Computed values

According to DFT (PBEsol), Ti diffusion along the coincidence interface of Rh(111) with Al-terminated α-Al2O3(0001) (3:1 coincidence cell, rotation angle 30°, Al2O3 strained by -2.2% and -2.2%) (remark: the same calculation in r2SCAN missed its lab check; an idealized interface; the cell's two interfaces act on each other across the thin layer) has a substitutional titanium energy relative to the most stable titanium state there of 0.00 eV.

According to DFT (PBEsol), Ti diffusion along the Σ19 (331)[1-10] symmetric tilt grain boundary in fcc Al (remark: the same calculation in r2SCAN missed its lab check) has a substitutional titanium energy relative to the most stable titanium state there of 0.00 eV, a relative stability of the Ti_Al–V_Al pair (energy above the most stable Ti state there) of 0.48 eV and an energy of the Ti interstitial/interstitialcy relative to the lowest-energy Ti configuration there of 0.35 eV.